| Formula | Case | Functional | Poisson's ratio (Hill average) | Longitudinal speed of sound in a polycrystal [km/s] | Transverse speed of sound in a polycrystal [km/s] | Elastic Debye temperature [K] | lab value |
|---|---|---|---|---|---|---|---|
| rocksalt NaF | P = 1.5 GPa | PBEsol | 0.248 | 5.942 | 3.439 | 495.7 | NaF (NaCl structure, Fm-3m): Debye temperature = 474.5 K (from elastic constants, zero pressure); NaF (NaCl structure, Fm-3m) at ambient pressure: longitudinal speed of sound = 5.663 km/s (polycrystal, derived from elastic constants and density, VRH average); NaF (cubic, Fm-3m) at ambient pressure: Poisson's ratio = 0.24 (293 K, polycrystal average from single-crystal data), transverse speed of sound = 3.33 km/s (single crystal, 298 K) |